DFT results

K3VS2Se2 (Cmm2) / PBEsol / electron band mass 3.45 m_e
K4CdAs2 (R-3m), at 2 GPa / optB88-vdW / electron band mass 0.24 m_e
NaAuF2 (#194) / TASK / electron band mass 0.90 m_e
Fe3Ti2Si (#164) / LDA (remark: doubtful) / electron band mass 0.60 m_e